[DFT-r2SCAN] TaNiAl (Amm2), (011) surface: specific surface energy = 2.54 J/m²
[Boltzmann equation in r²SCAN, with Li's mass set to 1] Li2SrSiTe4 (I-42m, no. 121), temperature: 300, mass of: Li, mass: 1.0: r2SCAN Boltzmann-transport lattice thermal conductivity κ_lat at 300 K, averaged over x, y and z, with the mass of one element artificially changed = 1.43 W/(m·K), lattice thermal conductivity along the most conductive direction at 300 K (BTE, r2SCAN, atomic mass of one element changed) = 1.58 W/(m·K), lattice thermal conductivity along the least conductive direction at 300 K (BTE, r2SCAN, one element's atomic mass modified) = 1.12 W/(m·K), lattice thermal conductivity anisotropy κ_max/κ_min at 300 K with one element's mass changed (BTE, r2SCAN) = 1.41, mean phonon thermal conductivity of the isotopically pure crystal at 300 K from the Boltzmann transport equation in r2SCAN, with the mass of one element altered = 1.47 W/(m·K), r²SCAN BTE mode-averaged phonon linewidth normalized by frequency at 300 K with mass substitution on one element = 2.92 %
[DFT-r2SCAN] YCu4P2 (P42/mnm): ρ(300 K) = 17.1 μΩ-cm
[Boltzmann equation in r²SCAN+U] CuMg2V2O8 (P21/c, no. 14) (remark: without scattering by spins): κL,max/κL,min at 300 K from the r²SCAN+U phonon BTE = 1.39, minimum over directions of the lattice thermal conductivity κl at 300 K from Boltzmann transport using r2SCAN with a Hubbard U correction = 5.49 W/(m·K), mean phonon thermal conductivity κph at 300 K calculated using r2SCAN with a Hubbard U correction = 6.90 W/(m·K)
[Boltzmann equation in the hybrid HSE06] rhombohedral lanthanum tungsten nitride: κC/(κP + κC) at 300 K (phonon BTE, HSE06) = 7.00 %, ratio of largest to smallest principal lattice thermal conductivity at 300 K from the phonon Boltzmann equation at the HSE06 level = 1.17, smallest eigenvalue of κ_lat (HSE06, phonon BTE, T = 300 K) = 6.61 W/(m·K), mode-averaged phonon linewidth normalized by frequency at 300 K with the HSE06 hybrid functional = 1.9 %, HSE06 lattice thermal conductivity κ_lat at 300 K, averaged over x, y and z = 7.35 W/(m·K)
[r²SCAN+rVV10] CsSn6Te8(100) surface (Immm, no. 71): workfunction = 3.07 eV
[derived from AMSET without the carriers' screening of phonons (r²SCAN's bands fitted to HSE06's, with spin-orbit coupling), and from the phonons' Boltzmann equation (r²SCAN+rVV10)] Cu2BeSiTe4 (I-42m, no. 121): p-type zT_max at 600 K with κ_lat extrapolated from 300 K = 0.237
[anisotropic Eliashberg theory in r²SCAN] NbCuSi (Pnma, no. 62), spin-orbit: if heavy: superconducting transition temperature from anisotropic Eliashberg theory in r2SCAN, including any correction for spin-orbit coupling = 0.0 K